Simulation summary

Cu1 Sb3 Zr5 (P6$_3$/mcm), (10$\bar{1}$0) surface plane
functional: DFT-r2SCAN
vacuum work function: 4.1 eV

Ga8SbAs7 (F-43m), (331) surface
functional: DFT-r2SCAN
remark: may be polar
surface energy: 0.8 J/m²

Os1 Ru3 (P6$_3$/mmc)
functional: DFT-r2SCAN
magnetization M: 0.0 μ_B/atom

Cu3 F7 Na1 (C2/c)
functional: r²SCAN+U
bulk modulus B$_0$: 73 GPa

Ag1 Rb1 Sn1 (I4/mmm)
functional: DFT-r2SCAN
shear modulus of elasticity: 12 GPa
Young's modulus (Y): 30 GPa

C15 CaPt$_2$
functional: Ziman's formula (on r²SCAN's electron-phonon coupling, with PBEsol's spin-orbit correction)
temperature coefficient of the phonon-limited resistivity at room temperature (r2SCAN, with any spin-orbit correction): 0.347 % per K

Mn$_3$NiN antiperovskite, (110) surface plane
functional: DFT-r2SCAN
vacuum work function: 3.6 eV

PrMn2O5 (Pbam)
functional: r²SCAN+U
r2SCAN+U BTE phonon MFP at 50% thermal conductivity accumulation at room temperature: 127.3 nm
four-phonon contribution to the total scattering rate of heat-carrying phonons at room temperature (BTE, r2SCAN+U): 2.0 %

Ag4 O4 S1 Te1 (P2$_1$3), (100) surface plane
functional: DFT-r2SCAN
surface energy: 0.3 J/m²

spinel CoCr$_2$O$_4$
functional: r²SCAN+U
r2SCAN+U BTE phonon MFP at 50% thermal conductivity accumulation at room temperature: 200.6 nm
four-phonon contribution to the total scattering rate of heat-carrying phonons at room temperature (BTE, r2SCAN+U): 3.3 %
increase in κ$_L$ for isotopically pure versus natural material at room temperature in r2SCAN+U: 0.81 %

B4 Co5 Mg2 (Pbam)
functional: DFT-r2SCAN
r2SCAN full-QHA average linear CTE at room temperature: 9.6 ppm/°C
fraction of the positive contribution to thermal expansion canceled by modes with negative Grüneisen parameters at room temperature (r2SCAN): 0.00 %
Eα² at room temperature (Young's modulus E, mean linear CTE α from r2SCAN): 26.4 J/(m³ K²)

beta-Y2Si2O7 (C2/m)
functional: PBE0
calculated E$_g$ (direct): 7.37 eV
calculated SOC-corrected band gap: 7.37 eV
ρ: 4.02 g/cm³
decomposition energy ΔE$_d$ (compound minus competing phases): -21 meV/atom
measured: density = 4.05 g/cm³ (keiviite, monoclinic, thortveitite group)